At the r2SCAN+rVV10 level, a Pca2_1 ZrO2 (011) slab in vacuum (10 cation layers) (bulk P ∥ c, clean slab, +/− faces set by P as cut) (remark: this method missed its lab check; the film left that phase as it relaxed, and what it became depends on the search) shows a cation interlayer relaxation Δd_1,2 vs. bulk (counted from the P+ surface) of -36.7 %, a cation interlayer relaxation Δd_2,3 vs. bulk (counted from the P+ surface) of 39.5 %, a cation interlayer relaxation Δd_3,4 vs. bulk (counted from the P+ surface) of -27.8 %, a cation interlayer relaxation Δd_4,5 vs. bulk (counted from the P+ surface) of 32.3 %, a cation interlayer relaxation Δd_5,6 vs. bulk (counted from the P+ surface) of -25.4 % and a cation interlayer relaxation Δd_6,7 vs. bulk (counted from the P+ surface) of 32.2 %.
At the r2SCAN+rVV10 level, a Pca2_1 HfO2 (100) slab in vacuum (8 cation layers) (c as the polar axis, unpassivated) (remark: this method missed its lab check) shows an interlayer relaxation between cation layers 1 and 2 relative to the bulk (numbered from the surface, averaged over both faces) of 1.3 %, an interlayer relaxation between cation layers 2 and 3 relative to the bulk (numbered from the surface, averaged over both faces) of 0.7 %, an interlayer relaxation between cation layers 3 and 4 relative to the bulk (numbered from the surface, averaged over both faces) of 0.3 % and an interlayer relaxation between cation layers 4 and 5 relative to the bulk (numbered from the surface, averaged over both faces) of 0.2 %.
At the r2SCAN+rVV10 level, an unsupported 4-cation-layer Hf0.5Zr0.5O2 (001) slab cleaved from the centrosymmetric orthorhombic Pbcn phase (indexed with a = 5.0 Å, b = 5.7 Å, c = 5.2 Å, alternating Hf/Zr layers, no adsorbates) (remark: this method missed its lab check) shows an interlayer relaxation between cation layers 1 and 2 relative to the bulk (numbered from the surface, averaged over both faces) of -2.0 % and an interlayer relaxation between cation layers 2 and 3 relative to the bulk (numbered from the surface, averaged over both faces) of 2.4 %.